SrCaAgMg intermetallic in Cm was studied in BEEF-vdW, where its DOS near EF (about ±0.4 eV) equals 0.769 states/eV per atom.
Pd6AuCu2Sn3 in Pmmm (-2.25% biaxial strain in the (010) plane, other dimensions held) was studied in r2SCAN meta-GGA, where its DOS near EF (about ±0.4 eV) equals 0.416 states/eV per atom, its E(ε) − E(0) equals 17.80 meV/atom and its average in-plane normal stress (+ tensile, − compressive) equals -8.563 GPa.
Fe3 S1 Se3 in R-3m was studied in HSE06 hybrid DFT, where its DOS near EF (about ±0.4 eV) equals 0.245 states/eV per atom, its near-EF spin polarization equals 97.47 % and its maximum site-projected spin moment equals 3.919 μB.
TaCo intermetallic in Pmma was studied in r2SCAN meta-GGA, where its DOS near EF (about ±0.4 eV) equals 0.949 states/eV per atom.
Si3C2Ge in C222 was studied in r2SCAN meta-GGA, where its DOS near EF (about ±0.4 eV) equals 0.072 states/eV per atom.
Within v2-sregTM, ScAg2O4 in I41/a (on the lattice of ScCu2O4) (remark: doubtful: a missing or small moment may come from starting with too little spin, or none) is found to have a DOS near EF (about ±0.4 eV) of 0.455 states/eV per atom.
Within r2SCAN meta-GGA, S2 Se3 Te3 Ti4 in Pm (in the unit cell of W₄S₂Te₃Se₃) is found to have a DOS near EF (about ±0.4 eV) of 0.649 states/eV per atom.
molybdenum tin sulfide (MoSnS₄) in Pmmn was studied in rev-vdW-DF2, where its DOS near EF (about ±0.4 eV) equals 0.426 states/eV per atom.
Within HSE06 hybrid DFT, CoRuNi₁₆ intermetallic in C2/m (in the unit cell of CoRuCu₁₆) is found to have a DOS near EF (about ±0.4 eV) of 0.300 states/eV per atom, a near-EF spin polarization of -28.54 % and a maximum site-projected spin moment of 2.269 μB.
Within MS-B86bl, barium gold oxide (Ba₄Au₂O) in P2₁/m is found to have a DOS near EF (about ±0.4 eV) of 0.666 states/eV per atom.
Nb1 S1 Se7 W3 in P3m1 (at 4.5 gigapascals) was studied in r²SCAN+D3(BJ), where its DOS near EF (about ±0.4 eV) equals 0.209 states/eV per atom.
Within r2SCAN meta-GGA, Ge1 O6 V2 in C2/m (spin-unpolarized) (remark: doubtful: the average over energy may be far from the value at the Fermi level itself, and can even change the other way) is found to have a DOS near EF (about ±0.4 eV) of 0.652 states/eV per atom.